DFT results

* InGaZnO4 (R3m) with Ti on 25% of the Zn sites (3.1×10²¹ cm⁻³), crystal with Ga and Zn in separate layers, periodic array of neutral dopants, at the undoped r2SCAN lattice, no spin-orbit coupling: TASK on r2SCAN geometries (remark: not checked against measurements; dopant states pin the Fermi level, so the carrier count is an estimate) Fermi level position above the CBM 1.581 eV
* ZnO:Lu (P63mc, [Lu] = 2.6×10²¹ cm⁻³, 6.25% of Zn sites), neutral dopants in a periodic supercell, undoped r2SCAN lattice parameters, without SOC: HSE06 on r2SCAN geometries (remark: not checked against measurements) EF − EC (rigid-band approximation, undoped host at the same electron concentration) 1.760 eV, DOS at the Fermi level in the rigid-band approximation (undoped host, same electron density) 3.1e+21 per eV per cm³
* InGaZnO4:Al (R3m) at a doping concentration of 4.9×10²⁰ cm⁻³ (4% of Zn replaced), crystal with separate Ga and Zn layers, neutral dopants in a periodic supercell, undoped r2SCAN lattice parameters, without SOC: r2SCAN meta-GGA (remark: not checked against measurements) Fermi level position above the CBM 0.785 eV
* rhombohedral InGaZnO4 (R3m) with Nb substituting for 11.1% of the Zn (1.4×10²¹ dopants per cm³), crystal with separate Ga and Zn layers, neutral dopants in a periodic supercell, undoped r2SCAN lattice parameters, without SOC: TASK on r2SCAN geometries (remark: not checked against measurements) EF − EC (rigid-band approximation, undoped host at the same electron concentration) 1.249 eV, DOS at the Fermi level in the rigid-band approximation (undoped host, same electron density) 2.1e+21 per eV per cm³
* SiGe (space group F-43m) doped with Sb to 1.5×10²¹ cm⁻³ (6.25% substitution of Ge), ordered alloy, periodic dopants in charge state q = 0, undoped lattice parameters from r2SCAN, w/o SOC: LAK on r2SCAN geometries (remark: not checked against measurements; the sampled k-points may miss some valleys) electron Fermi energy (EF − Ec) with the donors replaced by host atoms and their electrons compensated by jellium 0.348 eV
* Sn-doped InP (F-43m, 6.1×10²⁰ cm⁻³, 3.12% of In sites substituted), neutral dopant repeated periodically, cell clamped at the dopant-free r2SCAN+rVV10 lattice, SO coupling ignored: r2SCAN meta-GGA (remark: not checked against measurements; the sampled k-points may miss some valleys) electron Fermi energy (EF − Ec) with the donors replaced by host atoms and their electrons compensated by jellium 0.919 eV
* H-substituted In2O3 (Ia-3, 4.17% of the O sublattice, dopant concentration 1.9×10²¹ cm⁻³), neutral dopants in a periodic supercell, undoped r2SCAN lattice parameters, without SOC: r2SCAN meta-GGA (remark: not checked against measurements) electron Fermi energy (EF − Ec) with the donors replaced by host atoms and their electrons compensated by jellium 1.702 eV
* Hf-substituted In2O3 (Ia-3, 6.25% of the In sublattice, dopant concentration 1.9×10²¹ cm⁻³), charge-neutral periodic doping, site bonded to 6 oxygen atoms, cell fixed to the undoped r2SCAN lattice, dopant site symmetry 2, no spin-orbit interaction: LAK on r2SCAN geometries (remark: not checked against measurements; another form is close in energy, and other methods may prefer it) Fermi level position above the CBM 1.561 eV
* InGaZnO4:Ge (R3m) at a doping concentration of 7.7×10²⁰ cm⁻³ (6.25% of In replaced), crystal with separate Ga and Zn layers, neutral dopants in a periodic supercell, undoped r2SCAN lattice parameters, without SOC: LAK on r2SCAN geometries (remark: not checked against measurements) EF − EC (rigid-band approximation, undoped host at the same electron concentration) 0.971 eV, DOS at the Fermi level in the rigid-band approximation (undoped host, same electron density) 1.5e+21 per eV per cm³
* bismuth-doped silicon (Fd-3m) with a substitutional dopant concentration of 3.9×10²⁰ cm⁻³ (0.781 at.%), neutral dopants in a periodic supercell, undoped r2SCAN lattice parameters, without SOC: LAK on r2SCAN geometries (remark: not checked against measurements) EF − EC (rigid-band approximation, undoped host at the same electron concentration) 0.158 eV, DOS at the Fermi level in the rigid-band approximation (undoped host, same electron density) 4.2e+21 per eV per cm³
* SnO2:Nb (P42/mnm, 2.08% of Sn sites, [Nb] = 5.7×10²⁰ cm⁻³), neutral dopants in a periodic supercell, undoped r2SCAN lattice parameters, without SOC: LAK on r2SCAN geometries (remark: not checked against measurements; dopant states pin the Fermi level, so the carrier count is an estimate) EF − EC (rigid-band approximation, undoped host at the same electron concentration) 0.727 eV, DOS at the Fermi level in the rigid-band approximation (undoped host, same electron density) 1e+21 per eV per cm³
* 4H polytype of SiC (P6₃mc) in which phosphorus occupies 0.781% of the carbon sites (3.8×10²⁰ dopants per cm³), neutral dopant in a periodic supercell, quasi-cubic site with 4 Si neighbors, undoped r2SCAN lattice parameters, 3m site symmetry, without SOC: r2SCAN meta-GGA (remark: not checked against measurements; another form is close in energy, and other methods may prefer it) EF − EC (rigid-band approximation, undoped host at the same electron concentration) 0.212 eV, DOS at the Fermi level in the rigid-band approximation (undoped host, same electron density) 4e+21 per eV per cm³